DFT results

barium calcium arsenide (BaCaAs₂) (P6̄2m, No. 189), mobile electrons; r2SCAN with spin–orbit coupling (remark: The undoped crystal's own electrons and holes change the coefficient by 10 μV/K or more up to 10¹⁸ per cm³ at 300 K, up to 10¹⁹ at 600 K and up to 10²⁰ at 900 K, and the second set's often at heavier doping and lower temperature too. Those values hang on the gap, and on giving electrons and holes the same relaxation time. r2SCAN usually makes a gap too narrow. HSE06 gives these bands a gap of 0.46 eV); Seebeck coefficient at 300 K (doping 1e+18 per cm³) -376 μV/K; Seebeck coefficient at 300 K (doping 1e+19 per cm³) -332 μV/K; Seebeck coefficient at 300 K (doping 1e+20 per cm³) -169 μV/K; Seebeck coefficient at 300 K (doping 1e+21 per cm³) -14 μV/K